Computed values

Calculations on ordered InAs₀.₅P₀.₅ [P4̄m2] with r2SCAN meta-GGA yield a modulus of elasticity in shear of 31 GPa and a Young's modulus of 81 GPa.

With r²SCAN+rVV10, we obtain for PdIn₁₆Nb₁₅O₄₈ [P1] a modulus of elasticity in shear of 19 GPa and a Young's modulus of 50 GPa.

With r2SCAN meta-GGA, we obtain for Sc₃Rh₂Ga₉ [Immm] a modulus of elasticity in shear of 65 GPa and a Young's modulus of 164 GPa.

Calculations on LiNb₁₈Ga₁₁ [C2] with r2SCAN meta-GGA yield a modulus of elasticity in shear of 103 GPa and a Young's modulus of 257 GPa.

With r2SCAN meta-GGA, we obtain for ErNbSi [P4/nmm] a modulus of elasticity in shear of 53 GPa and a Young's modulus of 138 GPa.

With r²SCAN+rVV10, we obtain for Cu2BeSnS4 [I-42m] a modulus of elasticity in shear of 37 GPa and a Young's modulus of 97 GPa.

Calculations on Hf₃CuGa₃ [Cmcm] with r2SCAN meta-GGA yield a modulus of elasticity in shear of 69 GPa and a Young's modulus of 178 GPa.

Calculations on Hf3TiV8 [Cm] with r2SCAN meta-GGA yield a modulus of elasticity in shear of 16 GPa and a Young's modulus of 45 GPa.